RbKScSbTe4 (space group P2/m)
functional: HSE06
energy of mixing from K2ScSbTe4 and Rb2ScSbTe4 in the P2/m structure: 4.866 meV/atom